First-principles data

[ωB97M-V/SMD//B3LYP-D4] second intermediate in the aqueous oxidation of the Ge-Si bond of Ge(OSiH3)2(SiH3)-SiH3 (a cluster model of SiGe under its native oxide) by peracetic acid, 3 further explicit waters, etchant at 1 mol/L, multistep oxidation; at this point: with the bond whole: bond order (Wiberg) of the Ge–Si linkage to the departing fragment = 0.80, intrinsic atomic orbital (IAO) charge on the Ge center = 0.76 e, IAO atomic charge on the departing Si atom = 0.61 e
[ωB97M-V/SMD//B3LYP-D4] the aqueous cleavage of the W-O bond of WO2(OH)-OWO2OH (a cluster model of WO3) by HF2⁻, 3 further explicit waters, etchant at 1 mol/L, a path on which the metal first binds the new group (remark: this method missed its lab check; rough, as its top isn't a saddle; the metal has fewer neighbors than in many solids, so may react far more easily than its film; the metal may hold too few waters; ωB97M-V's barriers on metals are below measured ones; forms with a further bridge, which can be much lower, were left out): ΔG‡ at 25 °C (maximum rise in G from the reactants or any prior minimum) = 36.6 kJ mol⁻¹, log10 of the Eyring rate constant per bond (s⁻¹) at 25 °C and 1 M etchant = 6.4
[transition-state theory on rev-vdW-DF2//r2SCAN+rVV10] Cu native-oxide surrogate, Cu₂O(100) with 5.6 bridging OH per square nanometer, reaction C4H10O3P* + H2 → BuPO3H2 + H* at a full inhibitor layer of butylphosphonic acid (bound by BuPO3H2 + OH* → PC4H10O3* + H2O; 5.6 per nm²), 1.43 nm² supercell, gas pressure 10 Pa (remark: r2SCAN+rVV10 missed its lab check on layers' densities and losses; a higher saddle may lie on the way; a lower path may exist): base-10 logarithm of the per-site net rate in s⁻¹ at 150 °C, assuming no competing reactions = -14.8, base-10 logarithm of the per-site net rate in s⁻¹ at 250 °C, assuming no competing reactions = -11.4, base-10 logarithm of the per-site net rate in s⁻¹ at 350 °C, assuming no competing reactions = -9.1, base-10 logarithm of the per-site net rate in s⁻¹ at 450 °C, assuming no competing reactions = -7.4
[PBEsol (partly with r2SCAN force constants) + T-matrix and Boltzmann transport] BN (F4̄3m), As at the B position, charge state +1, 1 unpaired electron, free-carrier scattering neglected, defect concentration 1 × 10²⁰ cm⁻³ (remark: the same calculation in r2SCAN missed its lab check on dopants that give free carriers; leaves out scattering by the defect's spin or reorientation; from a small supercell, whose images affect the defect strongly): κ_L (300 K, defect mass perturbation only) = 362 W/m-K